First-principles data

r²SCAN gives Zr$_3$NiIrCuAl$_3$ in #174 a mean Bader atomic volume of zirconium of 14.2 Å³, a mean Bader atomic volume of nickel of 24.7 Å³, a mean Bader atomic volume of iridium of 29.2 Å³, a mean Bader atomic volume of copper of 21.0 Å³ and a mean Bader atomic volume of aluminum of 10.6 Å³.
r²SCAN gives CaAgAl$_6$ in #123 a density of states at the Fermi level of 0.17 per eV per atom.
r2SCAN+U gives Sr$_7$CaMnTi$_7$O$_{24}$ in #160 a nearest-neighbour Mn–O distance of 1.91 angstrom, a nearest-neighbour Ti–O distance of 1.92 angstrom, a nearest-neighbour Ca–O distance of 2.61 angstrom and a nearest-neighbour Sr–O distance of 2.72 angstrom.
r²SCAN gives Hf$_4$NiSi in #97 a wavelength of the dip in R(λ) of 520 nm and a minimum reflectance of the dip of 45 %.